Computed values

Task: estimate the MACE-MPA-0 (machine-learned potential) result for Zr2Ga (I4/mcm).
Answer: bulk modulus B 89 GPa

Q: What does PET-OMAD-S (machine-learned potential) give for Sr4Ag4TeS3Br4 (I4mm)?
A: The volume per atom is 24.6 Å³ per atom.

Task: estimate the DFT-PBEsol result for triclinic AlNb₇B₆ (P1̄) (pair in the close arrangement).
Answer: DOS near EF (about ±0.4 eV) 0.267 states/eV per atom and pair interaction energy (negative = attractive) -0.149 eV

Task: estimate the SCAN+rVV10 result for the V_{Pd} (q = 0) defect (next to 8 Pd and 4 Y) in tetragonal Pd₆YCa (P4/mmm) (32-atom supercell).
Answer: DOS near EF (about ±0.4 eV) 0.652 states/eV per atom

Task: estimate the r2SCAN+D3(BJ) result for the V_{S} (q = 0) defect (site 3 of 7) in monoclinic Mo₃TiS₇Se (Pm) (24-atom supercell).
Answer: mean radial shift ⟨Δr⟩ of the defect's first neighbours (negative if inward) 0.135 Å and max. displacement of host atoms 0.430 Å

Task: estimate the OFR2 result for the Cl_{O} defect in tetragonal ScGeO (P4/nmm) (1 in every 8 substituted).
Answer: DOS near EF (about ±0.4 eV) 0.208 states/eV per atom

Q: What does DFT (LDA) give for Te substituting for S (next to 6 Mg) in MgPbSSe (P-6m2) (1 in 8) (remark: doubtful: it includes the strain energy of another functional's geometry)?
A: The energy of substitution is 1.24 eV.

Task: estimate the r2SCAN+SOC result for the Ge_{Pt} defect in L1₁-ordered CuPt (1 in every 16 substituted).
Answer: DOS near EF (about ±0.4 eV) 0.475 states/eV per atom

Q: What does DFT-r2SCAN give for orthorhombic TiZrGe (Ima2)?
A: The ρ is 6.439 g cm⁻³, the mean nearest-neighbour distance is 2.711 Å, the lattice constant a is 5.255 Å, the b-axis length is 6.455 Å, the c lattice constant is 6.438 Å and the Zr–neighbour distance averaged over the 15 closest atoms is 3.150 Å.

Task: estimate the DFT-PBEsol result for tetragonal Sn₂Rh₃IrSc₆ (I4mm).
Answer: DOS near EF (about ±0.4 eV) 0.509 states/eV per atom and mixing energy relative to Sc₃Ir₂Sn and Sc₃Rh₂Sn in the P4/mmm structure -2.200 meV per atom

Q: What does DFT-HSE06 give for the (1 0 1) surface of tetragonal Co₂BaB₂ (I4/mmm) (13.7 Å thick film)?
A: The computed energy gap is 0.00 eV.

Q: What does DFT-r2SCAN give for tetragonal Al₅PtTi (P4/mmm)?
A: The lattice constant a is 4.165 Å, the c lattice constant is 6.588 Å, the ρ is 5.490 g cm⁻³, the mean nearest-neighbour distance is 2.602 Å and the Pt–neighbour distance averaged over the 8 closest atoms is 2.525 Å.

Task: estimate the r2SCAN+rVV10 result for the (112̄0) surface of trigonal GaZnNi₄Hf₂ (P3̄m1) (10.1 Å thick film).
Answer: DOS near EF (about ±0.2 eV) 0.618 states/eV per atom

Task: estimate the PBEsol+DMFT result for the Mn_{Co} defect in L10 PtCo (P4/mmm) (x_Mn = 12.5%).
Answer: largest local d moment surviving at long times in the paramagnet 3.602 μB and highest instantaneous on-site magnetic moment of the d electrons 3.766 μB

Q: What does DFT-PBEsol give for the Feᵢ (q = 0) defect in tetragonal FeCrTl₂F₆ (I4/mmm) (30-atom supercell)?
A: The net spin magnetisation per cell is 26 μB and the max. atomic spin moment ms is 3.283 μB.

Q: What does rMS-RPBEl give for the (0001) surface of trigonal AgPt₈ (P3̄1m) (13.6 Å thick film) (remark: doubtful)?
A: The DOS near EF (about ±0.2 eV) is 1.565 states/eV per atom.

Q: What does BEEF-vdW give for tetragonal ZnCoIr₂ (P4mm)?
A: The DOS near EF (about ±0.2 eV) is 0.874 states/eV per atom, the average Fermi velocity is 3.260 10⁵ m/s, the spin polarization near EF is -4.21 % and the max. atomic spin moment ms is 1.163 μB.

Task: estimate the DFT-HSE06 result for the (0001) surface of trigonal In₂Pd₂Sc (P3̄m1) (5.5 Å thick film).
Answer: work function 4.25 eV

Q: What does SevenNet-0 (machine-learned potential) give for MgZrNi2 (Amm2)?
A: The polycrystalline shear modulus in the Voigt-Reuss-Hill approximation is 22.56 GPa, the Hill Young's modulus EH is 63.57 GPa, the Poisson's ratio from the Hill-averaged bulk and shear moduli is 0.409, the longitudinal sound speed in the polycrystalline material is 4.961 km/s, the transverse wave speed cT in a polycrystalline solid is 1.946 km/s and the elastic Debye temperature θD is 259.3 K.

Q: What does PBEsol+SOC give for the (110) surface of VPd2Cu (P4/mmm) (3.8 Å film)?
A: The work function is 4.69 eV.

Q: What does PET-OMAD-S (machine-learned potential) give for Y2Sc2AlN5 (C2/m)?
A: The volume per atom is 11.9 Å³ per atom.

Task: estimate the TPSS result for Ti2TaNbRu2Al10 (I4/mmm).
Answer: formation energy from the elements -0.32 eV atom⁻¹

Q: What does r2SCAN+D4 give for a neutral In vacancy (site 2 of 7) in In7GaSe7S (Pm) (32-atom cell, from the pure elements)?
A: The formation enthalpy is 2.89 eV.

Task: estimate the DFT-HSE06 result for the (110) surface of ZrRhCuIn (F-43m) (4.5 Å film) (remark: doubtful: it includes the strain energy of another functional's geometry).
Answer: specific surface energy 1.56 J m-2

Task: estimate the r2SCAN+D3(BJ)-ATM result for the (1 1 0) surface of tetragonal CuScY (I4mm) (9.4 Å thick film).
Answer: DOS near EF (about ±0.2 eV) 1.103 states/eV per atom

Task: estimate the BEEF-vdW result for the (1 1 0) surface of tetragonal La₂MgCa (P4mm) (13.0 Å thick film).
Answer: DOS near EF (about ±0.2 eV) 1.385 states/eV per atom

Task: estimate the DFT-r2SCAN result for the V_{Au} (q = 0) defect (4-fold site) in monoclinic AuTeSe (P2/c) (24-atom supercell).
Answer: mean radial shift ⟨Δr⟩ of the defect's first neighbours (negative if inward) 0.124 Å and max. displacement of host atoms 0.357 Å

Q: What does DFT-r2SCAN give for the Cr_{Sn} defect in stannite-type SnCdCu₂Se₄ (1 in every 4 substituted)?
A: The net spin magnetisation per cell is 2 μB and the max. atomic spin moment ms is 2.814 μB.

Task: estimate the HISS result for Hf6HgBiPb (P-6) (remark: doubtful).
Answer: mixing energy relative to Hf₆HgBi₂ and Hf₆HgPb₂ in the P6̄2m structure -1.122 meV per atom

Q: What does HSEsol give for the V_{Pt} (q = 0) defect (8-fold site) in tetragonal Pt₃TaCa₂Ge₄ (P4̄m2) (30-atom supercell)?
A: The DOS near EF (about ±0.4 eV) is 0.339 states/eV per atom.

Task: estimate the rVV10 result for ZrTaSnTe6 (P1).
Answer: lattice constant a 3.946 Å, b-axis length 6.582 Å, c lattice constant 11.17 Å, ρ 6.727 g cm⁻³, mean nearest-neighbour distance 2.872 Å and Zr–neighbour distance averaged over the 6 closest atoms 2.930 Å

Q: What does r2SCAN+SOC give for trigonal Ga₂ZnAu₂La (P3̄m1)?
A: The DOS near EF (about ±0.2 eV) is 0.434 states/eV per atom.